Computed values

Crystal; Space group; Case; experimental value; Theory; Remark; Mean electron effective mass [electron masses]
AlGa7Te2Se6; P3m1; -; -; AK13; -; 0.61
WMoTl2BaO8; R3m; -; -; DFT (PBEsol); -; 1.41
Ga5N2P2As; Imm2; -1% uniaxial strain along [010]; -; r2SCAN meta-GGA; -; 0.11
Ga2Al3PAs4; Imm2; on the lattice of In2Al3PAs4; -; DFT (PBEsol); -; 0.06
BI3; P63/m; at 8 GPa; -; TASK; -; 0.80
In4BaO7; Pmmn; -; -; DFT (PBEsol); -; 0.24
Sr2ZrHfO6; Fm-3m; on the lattice of Sr2ZrTiO6; -; r2SCAN meta-GGA; -; 0.47
PbAgSeF; P4/nmm; ε_biax = -2% in the (001) plane; -; r2SCAN+rVV10; -; 0.64
OsCsF6; R-3m; -; -; r2SCAN meta-GGA; -; 5.41
Pb4CdS4Se; R3m; in the MgPb4S4Se lattice; -; TPSS; -; 0.24
C2H10N2O5; P21212; at 2 GPa; -; HSE06+D3(BJ); -; 1.60
ZrLa2MgO6; R-3; ε_biax = +1% in the (0001) plane; -; r2SCAN+rVV10; -; 2.02
C6H8O4; P1; at p = 4 GPa; -; TASK; doubtful: the cell's symmetry or starting geometry may have kept it from a lower structure; 2.63
LaNaK2F6; P4/mbm; -; -; r2SCAN meta-GGA; -; 0.64
CdAt2; R-3m; -; -; DFT-LDA; -; 0.10
GaAlZn4O7; P6_3/mmc; ε_biax = -3% in the (0001) plane; -; r2SCAN meta-GGA; -; 0.26
BiCdAsO5; P-1; ε_biax = +3% in the (001) plane; -; DFT-LDA; -; 1.25
C2H6N10S2; P-1; -; -; HSE06+D3; doubtful: two programs disagree under rVV10; 2.63
Ge2H12B2N2; P2_1/c; -; -; SCAN; -; 0.74
Al4Ga2As3Sb3; P3m1; -; -; HSE06 hybrid DFT; -; 0.09
BaSe2Mo2O11; Cmc21; +0.75% biaxial strain in the (010) plane; -; optB88-vdW; -; 2.12
Li3PSe4; Pmn2_1; ε_biax = -0.8% in the (010) plane; -; HSE06 hybrid DFT; doubtful; 0.64
C10H4P2S2; P21/c; -; -; r2SCAN+D4; -; 1.18
Al2SSe2; I4_1md; at p = 2 GPa; -; DFT (PBEsol); -; 0.36
C18H18Cl2N2O2; P-1; biaxially strained by -3% in the (010) plane, cell otherwise fixed; -; rVV10; doubtful; 3.28
C6H4Br2O2Se; Pc; at p = 2 GPa; -; MS-B86bl; doubtful; 1.09
Rb2CsPO4; I-42m; -; -; optB88-vdW; -; 0.45
ScSiO; R-3m; in the YSiO lattice; -; MS1; -; 0.79
SiO2; P2_12_12_1; -; SiO2 (amorphous): electron mass 0.5 m_e (film, tunnelling effective mass, thermally grown thin oxide, Fowler-Nordheim tunnelling); HLE17; -; 0.59
SnAl2Te; I-42d; in the Al2SnSe lattice; -; WC; -; 0.33
NiZnO2; Pmmm; -; -; HSE06 hybrid DFT; -; 0.26
SrZrBiSbO8; Cm; -; -; WC; -; 0.27